First-principles data

At the r2SCAN + spin-orbit coupling level, Mg2ZnP2 (P3m1) shows an intrinsic conductivity per unit relaxation time (σ/τ) at T = 900 K of 0.0029 ×10¹⁸ per Ω m s. According to r2SCAN + spin-orbit coupling, Ag2InGaTe4 (I-4) (remark: The undoped crystal's own electrons and holes change the coefficient by 10 μV/K or more up to 10¹⁸ per cm³ at 600 K and up to 10¹⁹ at 900 K, and the second set's often at heavier doping and lower temperature too. Those values hang on the gap, and on giving electrons and holes the same relaxation time. r2SCAN usually makes a gap too narrow. HSE06 gives these bands a gap of 0.93 eV) has an intrinsic a-axis conductivity normalised by the relaxation time τ at 300 K of 2.9e-05 ×10¹⁸ per Ω m s, an intrinsic a-axis conductivity normalised by the relaxation time τ at 600 K of 0.015 ×10¹⁸ per Ω m s, an intrinsic a-axis conductivity normalised by the relaxation time τ at 900 K of 0.15 ×10¹⁸ per Ω m s, a relaxation-time-normalized electrical conductivity of the undoped crystal parallel to the c axis at 300 K of 3.4e-05 ×10¹⁸ per Ω m s, a relaxation-time-normalized electrical conductivity of the undoped crystal parallel to the c axis at 600 K of 0.016 ×10¹⁸ per Ω m s and a relaxation-time-normalized electrical conductivity of the undoped crystal parallel to the c axis at 900 K of 0.16 ×10¹⁸ per Ω m s. According to HSE06 + spin-orbit coupling, Ag2CdSiTe2Se2 (Fmm2) has an intrinsic conductivity per unit relaxation time (σ/τ) at T = 600 K of 0.00064 ×10¹⁸ per Ω m s and an intrinsic conductivity per unit relaxation time (σ/τ) at T = 900 K of 0.023 ×10¹⁸ per Ω m s. According to r2SCAN + spin-orbit coupling, ZrGeTe (P4/nmm) (remark: The undoped crystal's own electrons and holes change the coefficient by 10 μV/K or more up to 10²¹ per cm³ at 300 K, up to 10²¹ at 600 K and up to 10²¹ at 900 K, and the second set's often at heavier doping and lower temperature too. Those values, of which some even have their sign reversed, hang on the overlap, and on giving electrons and holes the same relaxation time. r2SCAN can close a real gap. HSE06 gives these bands no gap) has an intrinsic a-axis conductivity normalised by the relaxation time τ at 300 K of 330 ×10¹⁸ per Ω m s, an intrinsic a-axis conductivity normalised by the relaxation time τ at 600 K of 320 ×10¹⁸ per Ω m s, an intrinsic a-axis conductivity normalised by the relaxation time τ at 900 K of 320 ×10¹⁸ per Ω m s, a relaxation-time-normalized electrical conductivity of the undoped crystal parallel to the c axis at 300 K of 28 ×10¹⁸ per Ω m s, a relaxation-time-normalized electrical conductivity of the undoped crystal parallel to the c axis at 600 K of 28 ×10¹⁸ per Ω m s and a relaxation-time-normalized electrical conductivity of the undoped crystal parallel to the c axis at 900 K of 28 ×10¹⁸ per Ω m s. At the HSE06 + spin-orbit coupling level, YPdAs (Pnma) shows an intrinsic conductivity per unit relaxation time (σ/τ) at T = 300 K of 2.5 ×10¹⁸ per Ω m s, an intrinsic conductivity per unit relaxation time (σ/τ) at T = 600 K of 6.7 ×10¹⁸ per Ω m s and an intrinsic conductivity per unit relaxation time (σ/τ) at T = 900 K of 11 ×10¹⁸ per Ω m s. At the HSE06 + spin-orbit coupling level, 2H-tungsten(IV) selenide (P63/mmc) shows an intrinsic conductivity per unit relaxation time (σ/τ) at T = 900 K of 0.0023 ×10¹⁸ per Ω m s. According to hybrid DFT (HSE06), Li3PrSb2 (P-3m1) has an intrinsic conductivity per unit relaxation time (σ/τ) at T = 300 K of 0.46 ×10¹⁸ per Ω m s, an intrinsic conductivity per unit relaxation time (σ/τ) at T = 600 K of 2.5 ×10¹⁸ per Ω m s and an intrinsic conductivity per unit relaxation time (σ/τ) at T = 900 K of 5.6 ×10¹⁸ per Ω m s. According to HSE06 + spin-orbit coupling, AuInS (P21/c) has an intrinsic conductivity per unit relaxation time (σ/τ) at T = 900 K of 0.0034 ×10¹⁸ per Ω m s. At the HSE06 + spin-orbit coupling level, Ga4AsP3 (P-43m) shows an intrinsic conductivity per unit relaxation time (σ/τ) at T = 900 K of 4e-05 ×10¹⁸ per Ω m s. According to HSE06 + spin-orbit coupling, CuIn4SbS8 (R3m) has an intrinsic a-axis conductivity normalised by the relaxation time τ at 300 K of 0.0038 ×10¹⁸ per Ω m s, an intrinsic a-axis conductivity normalised by the relaxation time τ at 600 K of 0.27 ×10¹⁸ per Ω m s, an intrinsic a-axis conductivity normalised by the relaxation time τ at 900 K of 1.3 ×10¹⁸ per Ω m s, a relaxation-time-normalized electrical conductivity of the undoped crystal parallel to the c axis at 300 K of 0.0044 ×10¹⁸ per Ω m s, a relaxation-time-normalized electrical conductivity of the undoped crystal parallel to the c axis at 600 K of 0.32 ×10¹⁸ per Ω m s and a relaxation-time-normalized electrical conductivity of the undoped crystal parallel to the c axis at 900 K of 1.5 ×10¹⁸ per Ω m s. At the HSE06 + spin-orbit coupling level, thallium bismuth disulfide (R-3m) shows an intrinsic a-axis conductivity normalised by the relaxation time τ at 300 K of 0.0028 ×10¹⁸ per Ω m s, an intrinsic a-axis conductivity normalised by the relaxation time τ at 600 K of 0.11 ×10¹⁸ per Ω m s, an intrinsic a-axis conductivity normalised by the relaxation time τ at 900 K of 0.56 ×10¹⁸ per Ω m s, a relaxation-time-normalized electrical conductivity of the undoped crystal parallel to the c axis at 300 K of 0.0019 ×10¹⁸ per Ω m s, a relaxation-time-normalized electrical conductivity of the undoped crystal parallel to the c axis at 600 K of 0.071 ×10¹⁸ per Ω m s and a relaxation-time-normalized electrical conductivity of the undoped crystal parallel to the c axis at 900 K of 0.37 ×10¹⁸ per Ω m s. At the HSE06 + spin-orbit coupling level, Ba3Ag2Te4 (C2/m) shows an intrinsic conductivity per unit relaxation time (σ/τ) along the best-conducting principal axis at T = 900 K of 0.00013 ×10¹⁸ per Ω m s, a σ_2/τ (undoped, 900 K) of 7.1e-05 ×10¹⁸ per Ω m s and an undoped σ/τ along the least conducting axis at 900 K of 3.4e-05 ×10¹⁸ per Ω m s. According to r2SCAN + spin-orbit coupling, h-tungstic oxide (P63/mcm) has an intrinsic conductivity per unit relaxation time (σ/τ) at T = 900 K of 0.0015 ×10¹⁸ per Ω m s. At the r2SCAN + spin-orbit coupling level, CuGa3As2Te2 (P-4m2) (remark: The undoped crystal's own electrons and holes change the coefficient by 10 μV/K or more up to 10¹⁹ per cm³ at 600 K and up to 10¹⁹ at 900 K, and the second set's often at heavier doping and lower temperature too. Those values, of which some even have their sign reversed, hang on the gap, and on giving electrons and holes the same relaxation time. r2SCAN usually makes a gap too narrow. HSE06 gives these bands a gap of 0.80 eV) shows an intrinsic a-axis conductivity normalised by the relaxation time τ at 300 K of 0.0023 ×10¹⁸ per Ω m s, an intrinsic a-axis conductivity normalised by the relaxation time τ at 600 K of 0.16 ×10¹⁸ per Ω m s, an intrinsic a-axis conductivity normalised by the relaxation time τ at 900 K of 1.0 ×10¹⁸ per Ω m s, a relaxation-time-normalized electrical conductivity of the undoped crystal parallel to the c axis at 300 K of 0.0017 ×10¹⁸ per Ω m s, a relaxation-time-normalized electrical conductivity of the undoped crystal parallel to the c axis at 600 K of 0.13 ×10¹⁸ per Ω m s and a relaxation-time-normalized electrical conductivity of the undoped crystal parallel to the c axis at 900 K of 0.73 ×10¹⁸ per Ω m s. According to HSE06 + spin-orbit coupling, Zr3Ni3Sb4 (I-43d) has an intrinsic conductivity per unit relaxation time (σ/τ) at T = 300 K of 0.00010 ×10¹⁸ per Ω m s, an intrinsic conductivity per unit relaxation time (σ/τ) at T = 600 K of 0.055 ×10¹⁸ per Ω m s and an intrinsic conductivity per unit relaxation time (σ/τ) at T = 900 K of 0.53 ×10¹⁸ per Ω m s. At the r2SCAN + spin-orbit coupling level, In7AlP8 (F-43m) shows an intrinsic conductivity per unit relaxation time (σ/τ) at T = 900 K of 0.0013 ×10¹⁸ per Ω m s.